Simulation summary

HSE06 on r²SCAN geometries predicts that a Ga atom (with a share of the trapped electrons; neighbours O at 1.85, 1.88 and 1.90 Å; nearest metal Ga at 2.45 Å; 1.61 Å from the defect) at an O vacancy (charge 0; the missing O was bonded to 2 Ga and 1 Zn; nearest metals Ga at 1.6 Å, Ga at 1.6 Å, Zn at 2.3 Å, Ga at 2.9 Å and Ga at 3.2 Å) in amorphous gallium-zinc oxide (5:1 Ga:Zn) (remark: such values missed their lab check; a learned potential made the glass) has a quadrupole coupling C_Q of ⁷¹Ga of -20.7 MHz and a field-gradient asymmetry η of 0.60.
DFT (r2SCAN) predicts that a Ga atom (bonded to 4 O; 2.52 Å from the defect) at interstitial H (charge -1; as H on metal; nearest metals Ga at 1.6 Å, Zn at 2.2 Å, Ga at 2.5 Å, Zn at 2.9 Å and Zn at 3.0 Å) in amorphous gallium-zinc oxide (1:1 Ga:Zn) (remark: such values missed their lab check; a learned potential made the glass; usually not the lowest form at this charge) has a quadrupole coupling C_Q of ⁷¹Ga of 22.4 MHz and a field-gradient asymmetry η of 0.49.